First-principles data

A two-dimensional crystal of diantimony trisulfide was studied in DFT-PBE, where its mh* (harmonic average over directions) equals 0.444 mₑ.
Within PET-OMAD-S (machine-learned potential), Nb2AsP (Imm2) is found to have a wavenumber of the lowest-lying optical phonon at the Brillouin zone centre (negative if imaginary) of 149.7 cm^-1.
Cd6SeTe5 (P3m1) was studied in Stillinger-Weber (force field), where its cell volume per atom equals 32.9 Å³ per atom.
Pb8SeTe7 (C2/m) (-0.8% uniaxial strain along [010]) was studied in GFN1-xTB (tight binding), where its E_strain equals 0.300 meV/atom and its axial stress under uniaxial loading (tensile positive) equals -0.368 GPa.